{"compound": "C2 Hf3 N3 Zr2", "space_group": "I4mm", "system": "neutral N monovacancy (V(N)) (site 3 of 3), 50-atom cell, from the pure elements", "method": "r2SCAN meta-GGA", "defect formation energy [eV]": 3.66}